Al3Ir (space group P6_3/mmc), freestanding [0001]-oriented nanowire, 0.82 nm in diameter,, 27 atoms per repeat, as Al20Ir7, 300 K, current along the wire
functional: PBEsol + non-self-consistent spin-orbit coupling on rescaled r2SCAN geometries
remark: not checked against measurements; partly reconstructed from the ideal cut
ballistic conductance: 1.96 G₀
ballistic conductance per cross-sectional area: 0.286 ×10¹⁵ S/m²
ratio to the bulk's ballistic conductance per area: 0.754
ratio to the bulk's conductivity (at the same constant relaxation time): 0.578

PdSi (space group Pnma), freestanding [010]-oriented nanowire, 0.57 nm in diameter,, 6 atoms per repeat, as Pd3Si3, 300 K, current along the wire
functional: PBEsol on rescaled r2SCAN geometries
remark: not checked against measurements; gapped, so only thermal carriers conduct and the value is very unsure
ballistic conductance: 1.34 G₀
ballistic conductance per cross-sectional area: 0.409 ×10¹⁵ S/m²
ratio to the bulk's ballistic conductance per area: 0.820
ratio to the bulk's conductivity (at the same constant relaxation time): 0.378

Nb3Al (space group Pm-3n), freestanding [111]-oriented nanowire, 0.45 nm in diameter,, 8 atoms per repeat, as Al2Nb6, 300 K, current along the wire
functional: RPBE on rescaled r2SCAN geometries
remark: not checked against measurements; partly reconstructed from the ideal cut; functionals differ widely on its moments
ballistic conductance (Fermi level shifted by -0.2 eV): 1.04 G₀
ballistic conductance (Fermi level shifted by -0.1 eV): 0.966 G₀
ballistic conductance (Fermi level shifted by +0.1 eV): 0.919 G₀
ballistic conductance (Fermi level shifted by +0.2 eV): 0.401 G₀

AuAl2 (space group Fm-3m), freestanding [110]-oriented nanowire, 0.77 nm in diameter,, 11 atoms per repeat, as Al7Au4, 300 K, current along the wire
functional: PBEsol + non-self-consistent spin-orbit coupling on rescaled r2SCAN geometries
remark: not checked against measurements
ballistic conductance: 4.49 G₀
ballistic conductance per cross-sectional area: 0.745 ×10¹⁵ S/m²
ratio to the bulk's ballistic conductance per area: 1.12
ratio to the bulk's conductivity (at the same constant relaxation time): 0.934

Ru2Al3 (space group I4/mmm), freestanding [100]-oriented nanowire, 1.34 nm in diameter,, 32 atoms per repeat, as Al19Ru13, 300 K, current along the wire
functional: PBEsol on rescaled r2SCAN geometries
remark: not checked against measurements; its moments gain little, and may vanish with more k-points
ballistic conductance: 11.7 G₀
ballistic conductance per cross-sectional area: 0.646 ×10¹⁵ S/m²
ratio to the bulk's ballistic conductance per area: 1.31
ratio to the bulk's conductivity (at the same constant relaxation time): 0.989
share of the ballistic conductance in the majority spin channel: 51 %

Al3Ti (space group I4/mmm), free-standing 1.02 nm diameter [100] nanowire, D022 structure, 20 atoms per repeat, as Al15Ti5, 300 K, current along the wire
functional: RPBE on rescaled r2SCAN geometries
remark: not checked against measurements; functionals differ widely on its moments
ballistic conductance: 3.35 G₀
ballistic conductance per cross-sectional area: 0.310 ×10¹⁵ S/m²
ratio to the bulk's ballistic conductance per area: 0.577
ratio to the bulk's conductivity (at the same constant relaxation time): 0.303
share of the ballistic conductance in the majority spin channel: 44 %

Pd2Al3 (space group P-3m1), freestanding [0001]-oriented nanowire, 0.44 nm in diameter,, 5 atoms per repeat, as Al3Pd2, 300 K, current along the wire
functional: RPBE on rescaled r2SCAN geometries
remark: not checked against measurements
ballistic conductance: 1.32 G₀
ballistic conductance per cross-sectional area: 0.645 ×10¹⁵ S/m²
ratio to the bulk's ballistic conductance per area: 1.41
ratio to the bulk's conductivity (at the same constant relaxation time): 1.09

TaC (space group Fm-3m), freestanding [110]-oriented nanowire, 0.6 nm in diameter,, 8 atoms per repeat, as Ta4C4, 300 K, current along the wire
functional: PBEsol on rescaled r2SCAN geometries
remark: not checked against measurements
ballistic conductance (Fermi level shifted by -0.2 eV): 2.12 G₀
ballistic conductance (Fermi level shifted by -0.1 eV): 1.06 G₀
ballistic conductance (Fermi level shifted by +0.1 eV): 2.25 G₀
ballistic conductance (Fermi level shifted by +0.2 eV): 3.65 G₀

Pt2Al3 (space group P-3m1), freestanding [2-1-10]-oriented nanowire, 0.76 nm in diameter,, 12 atoms per repeat, as Al7Pt5, 300 K, current along the wire
functional: RPBE on rescaled r2SCAN geometries
remark: not checked against measurements
ballistic conductance (Fermi level shifted by -0.2 eV): 2.92 G₀
ballistic conductance (Fermi level shifted by -0.1 eV): 2.26 G₀
ballistic conductance (Fermi level shifted by +0.1 eV): 4.80 G₀
ballistic conductance (Fermi level shifted by +0.2 eV): 4.42 G₀

ZrSi2 (space group Cmcm), freestanding [100]-oriented nanowire, 0.42 nm in diameter,, 3 atoms per repeat, as ZrSi2, 300 K, current along the wire
functional: DFT (r2SCAN)
remark: not checked against measurements; magnetic here, unlike the bulk, perhaps spuriously; another spin state competes
ballistic conductance: 1.42 G₀
ballistic conductance per cross-sectional area: 0.807 ×10¹⁵ S/m²
ratio to the bulk's ballistic conductance per area: 2.43
ratio to the bulk's conductivity (at the same constant relaxation time): 1.81
share of the ballistic conductance in the majority spin channel: 65 %

HfN (space group Fm-3m), free-standing 0.43 nm diameter [110] nanowire, 4 atoms per repeat, as Hf2N2, 300 K, current along the wire
functional: PBEsol on rescaled r2SCAN geometries
remark: not checked against measurements; gapped, so only thermal carriers conduct and the value is very unsure; another spin state competes
ballistic conductance: 0.0005 G₀
ballistic conductance per cross-sectional area: 0.0003 ×10¹⁵ S/m²
ratio to the bulk's ballistic conductance per area: 0.0002
ratio to the bulk's conductivity (at the same constant relaxation time): 0.000

Al3Zr (space group I4/mmm), free-standing 1.15 nm diameter [100] nanowire, D023 structure, 24 atoms per repeat, as Al18Zr6, 300 K, current along the wire
functional: PBEsol on rescaled r2SCAN geometries
remark: not checked against measurements; functionals differ widely on its moments
ballistic conductance (Fermi level shifted by -0.2 eV): 3.90 G₀
ballistic conductance (Fermi level shifted by -0.1 eV): 2.76 G₀
ballistic conductance (Fermi level shifted by +0.1 eV): 3.83 G₀
ballistic conductance (Fermi level shifted by +0.2 eV): 4.76 G₀

TiSi (space group Pnma), freestanding [010]-oriented nanowire, 1.02 nm in diameter,, 20 atoms per repeat, as Ti10Si10, 300 K, current along the wire
functional: RPBE on rescaled r2SCAN geometries
remark: not checked against measurements
ballistic conductance: 3.89 G₀
ballistic conductance per cross-sectional area: 0.363 ×10¹⁵ S/m²
ratio to the bulk's ballistic conductance per area: 1.44
ratio to the bulk's conductivity (at the same constant relaxation time): 0.831
share of the ballistic conductance in the better-conducting spin channel: 55 %

Mo2N (space group I4_1/amd), freestanding [110]-oriented nanowire, 0.48 nm in diameter,, 9 atoms per repeat, as Mo6N3, 300 K, current along the wire
functional: RPBE on rescaled r2SCAN geometries
remark: not checked against measurements; partly reconstructed from the ideal cut; functionals differ widely on its moments
ballistic conductance: 0.999 G₀
ballistic conductance per cross-sectional area: 0.427 ×10¹⁵ S/m²
ratio to the bulk's ballistic conductance per area: 0.472
ratio to the bulk's conductivity (at the same constant relaxation time): 0.327
share of the ballistic conductance in the better-conducting spin channel: 50 %

PtAl2 (space group Fm-3m), freestanding [110]-oriented nanowire, 0.56 nm in diameter,, 6 atoms per repeat, as Al4Pt2, 300 K, current along the wire
functional: PBEsol + non-self-consistent spin-orbit coupling on rescaled r2SCAN geometries
remark: not checked against measurements; partly reconstructed from the ideal cut
ballistic conductance (Fermi level shifted by -0.2 eV): 2.05 G₀
ballistic conductance (Fermi level shifted by -0.1 eV): 1.76 G₀
ballistic conductance (Fermi level shifted by +0.1 eV): 3.90 G₀
ballistic conductance (Fermi level shifted by +0.2 eV): 2.93 G₀

TiN (space group Fm-3m), free-standing 1.84 nm diameter [110] nanowire, 84 atoms per repeat, as Ti42N42, 300 K, current along the wire
functional: PBEsol on rescaled r2SCAN geometries
remark: not checked against measurements; the k-mesh may miscount a channel
ballistic conductance: 14.1 G₀
ballistic conductance per cross-sectional area: 0.416 ×10¹⁵ S/m²
ratio to the bulk's ballistic conductance per area: 0.328
ratio to the bulk's conductivity (at the same constant relaxation time): 0.118
share of the ballistic conductance in the majority spin channel: 53 %

ZrN (space group Fm-3m), free-standing 1.03 nm diameter [100] nanowire, 32 atoms per repeat, as Zr16N16, 300 K, current along the wire
functional: PBEsol on rescaled r2SCAN geometries
remark: not checked against measurements
ballistic conductance (Fermi level shifted by -0.2 eV): 8.54 G₀
ballistic conductance (Fermi level shifted by -0.1 eV): 9.60 G₀
ballistic conductance (Fermi level shifted by +0.1 eV): 10.5 G₀
ballistic conductance (Fermi level shifted by +0.2 eV): 11.9 G₀

CuAl2 (space group I4/mcm), freestanding [100]-oriented nanowire, 1.35 nm in diameter,, 60 atoms per repeat, as Al40Cu20, 300 K, current along the wire
functional: PBEsol on rescaled r2SCAN geometries
remark: not checked against measurements; partly reconstructed from the ideal cut
ballistic conductance: 7.46 G₀
ballistic conductance per cross-sectional area: 0.400 ×10¹⁵ S/m²
ratio to the bulk's ballistic conductance per area: 0.420
ratio to the bulk's conductivity (at the same constant relaxation time): 0.173

Ru2Si (space group Pnma), freestanding [001]-oriented nanowire, 0.58 nm in diameter,, 15 atoms per repeat, as Ru10Si5, 300 K, current along the wire
functional: RPBE on rescaled r2SCAN geometries
remark: not checked against measurements; partly reconstructed from the ideal cut; functionals differ widely on its moments
ballistic conductance: 1.02 G₀
ballistic conductance per cross-sectional area: 0.294 ×10¹⁵ S/m²
ratio to the bulk's ballistic conductance per area: 0.552
ratio to the bulk's conductivity (at the same constant relaxation time): 0.252
share of the ballistic conductance in the majority spin channel: 53 %

Co (space group Fm-3m), free-standing 0.83 nm diameter [111] nanowire, 31 atoms per repeat, 300 K, current along the wire
functional: DFT-PBEsol
remark: not checked against measurements; a lower magnetic state may have been missed
ballistic conductance (Fermi level shifted by -0.2 eV): 5.33 G₀
ballistic conductance (Fermi level shifted by -0.1 eV): 4.55 G₀
ballistic conductance (Fermi level shifted by +0.1 eV): 4.49 G₀
ballistic conductance (Fermi level shifted by +0.2 eV): 4.34 G₀

Pt2Si (space group I4/mmm), freestanding [110]-oriented nanowire, 0.8 nm in diameter,, 18 atoms per repeat, as Pt12Si6, 300 K, current along the wire
functional: DFT (r2SCAN)
remark: not checked against measurements; gapped, so only thermal carriers conduct and the value is very unsure
ballistic conductance: 1.06 G₀
ballistic conductance per cross-sectional area: 0.164 ×10¹⁵ S/m²
ratio to the bulk's ballistic conductance per area: 0.305
ratio to the bulk's conductivity (at the same constant relaxation time): 0.0714

Re (space group P63/mmc), free-standing 0.48 nm diameter [10-10] nanowire, 6 atoms per repeat, 300 K, current along the wire
functional: PBEsol on rescaled r2SCAN geometries
remark: not checked against measurements; functionals differ widely on its moments
ballistic conductance: 1.45 G₀
ballistic conductance per cross-sectional area: 0.614 ×10¹⁵ S/m²
ratio to the bulk's ballistic conductance per area: 0.531
ratio to the bulk's conductivity (at the same constant relaxation time): 0.167

Ni2Al3 (space group P-3m1), freestanding [10-10]-oriented nanowire, 0.61 nm in diameter,, 15 atoms per repeat, as Al9Ni6, 300 K, current along the wire
functional: PBEsol on rescaled r2SCAN geometries
remark: not checked against measurements; very sensitive to the Fermi level
ballistic conductance: 2.15 G₀
ballistic conductance per cross-sectional area: 0.571 ×10¹⁵ S/m²
ratio to the bulk's ballistic conductance per area: 0.944
ratio to the bulk's conductivity (at the same constant relaxation time): 0.781